{"formula": "RuAl3 intermetallic", "sg": "Pm-3n, #223", "xc": "TM", "volume per atom [A^3/atom]": 14}
{"formula": "Si3Ge2Sn", "sg": "I-4m2, #119", "xc": "r²SCAN+rVV10", "calculated bandgap [eV]": 0.3}
{"formula": "MgYCu2 intermetallic", "sg": "Fm-3m, #225", "xc": "PET-MAD-S 1.6 (machine-learned potential)", "E_form [eV per atom]": -0.2}
{"formula": "thortveitite (Sc2Si2O7)", "case": "-2.4% biaxial strain in the (001) plane", "xc": "DFT (PBEsol)", "lowest optical phonon frequency at Γ (imaginary shown as negative) [cm^-1]": 129.9, "average electronic part of the relative permittivity": 3.598, "direction-averaged n(0)": 1.897, "measured": "unstrained Sc2Si2O7 (thortveitite, C2/m): refractive index 1.809 (single crystal, at 589 nm, greatest principal value)"}